Crystal, Symmetry, System, Functional, Calculated band gap [eV]
In3AgPt2Y3, P-62m, -, DFT-LDA, 0.00
Sc2Au3In, P-3m1, "(10-10) surface, 8.2 Å film", hybrid DFT (HSE06), 0.00
(010) SnHfGe2O8 surface, Cmmm, 9.9 Å film, DFT (PBEsol), 1.40
CsScS2, P63/mmc, -, DFT (r2SCAN), 2.06
(010) Cd2BeMgTe4 surface, Cm, 6.6 Å film, hybrid DFT (HSE06), 2.48
(10-10) MnY6As2 surface, P-62m, 13.5 Å film, hybrid DFT (HSE06), 0.00
InSc2N3, P4/nmm, -, GW (G₀W₀@r²SCAN), 1.33
NbNiGe, Pnma, "(100) surface, 12.5 Å film", PBEsol+DMFT, 0.00